DFT results

| Compound | System | Method | Remark | Result |
|---|---|---|---|---|
| H interstitial at the coincidence interface between tetragonal WSi2(110) and Ta-terminated TaN(0001) (WC structure) | area per solute 0.71 nm², supercell with 4:9 surface cells, rotation angle 0.2°, in-plane strains in TaN of 3.1% and 2.3% | PBEsol | not checked against measurements; an idealized interface, with no sites tried inside the TaN | minimum segregation energy over all sites, referenced to an interstitial site in bulk WSi2 (negative = attractive) -1.37 eV |
| N interstitial at the coincidence-lattice interface between tetragonal WSi2(110) and Si-terminated 3C-SiC(111) | lowest-energy interstitial site, 1 solute per 0.71 nm², 4:9 surface-cell coincidence, twist 0.2°, SiC strain -1.7% and -2.5% | r2SCAN | not checked against measurements; an idealized interface, with no sites tried inside the SiC | energy of the segregated solute minus that of the solute at an interstitial site in bulk WSi2 -4.23 eV |